DFT results

Q: What does BEEF-vdW give for Mo2 Nb1 S1 Se5 (Cm)?
A: The DOS near EF (about ±0.2 eV) is 0.382 states/eV per atom.

Q: What does DFT (r2SCAN) give for a (010)-oriented film of Mo1 Si1 Ta1 (~12 Å thick ({100} of the parent tetragonal lattice), outermost Ta replaced by Nb)?
A: The DOS near EF (about ±0.2 eV) is 0.787 states/eV per atom.

Task: estimate the DFT-LDA result for As1 Fe3 (P6₃/mmc).
Answer: DOS near EF (about ±0.2 eV) 0.983 states/eV per atom, spin polarization near the Fermi level -17.59 % and maximum site-projected spin moment 2.302 μ_B

Task: estimate the DFT (PBEsol) result for Cu6 Ni1 Sc2 (100) (C2/m) (film thickness 10.9 Å).
Answer: DOS near EF (about ±0.2 eV) 0.510 states/eV per atom

Task: estimate the optB86b-vdW result for Al1 Co1 Ge1 (P4/nmm).
Answer: DOS near EF (about ±0.2 eV) 0.430 states/eV per atom, spin polarization near the Fermi level 24.82 % and maximum site-projected spin moment 0.464 μ_B

Task: estimate the DFT (r2SCAN) result for the (001) surface of PtSeTe (P21/m) (13.6 Å film) (remark: doubtful).
Answer: DOS near EF (about ±0.2 eV) 0.347 states/eV per atom

Task: estimate the optPBE-vdW result for CrB-type YGe (100) (film thickness 6.4 Å).
Answer: DOS near EF (about ±0.2 eV) 1.147 states/eV per atom

Task: estimate the DFT (PBEsol) result for Hf6 V1 Zn5 (010) (Cmmm) (film thickness 6.9 Å).
Answer: DOS near EF (about ±0.2 eV) 1.088 states/eV per atom and maximum site-projected spin moment 0.000 μ_B

Task: estimate the DFT-LDA result for Cu1 Ni1 Zr4 (I422).
Answer: DOS near EF (about ±0.2 eV) 1.086 states/eV per atom

Q: What does DFT (r2SCAN) give for La1 Sc5 Zn4 (110) (P4/mmm) (film thickness 7.0 Å)?
A: The DOS near EF (about ±0.2 eV) is 1.194 states/eV per atom.

Q: What does r²SCAN+rVV10 give for the (10-10) surface of CoNi2Cu2 (P-3m1) (8.6 Å film)?
A: The DOS near EF (about ±0.2 eV) is 0.766 states/eV per atom, the spin polarization near the Fermi level is -61.23 % and the maximum site-projected spin moment is 2.059 μ_B.

Q: What does vdW-DF give for Ag1 In5 La6 (100) (Cmmm) (film thickness 8.2 Å)?
A: The DOS near EF (about ±0.2 eV) is 1.392 states/eV per atom.